Calculated properties

Within a hydrogen-like model (on r2SCAN's band mass), the F(O) defect in lithium strontium oxide (Li₂SrO₂) in Pnma (remark: a hydrogen-like estimate) is found to have a donor level below the conduction-band bottom of 0.06 eV and a defect's deepest level, from the nearer band edge of 0.06 eV.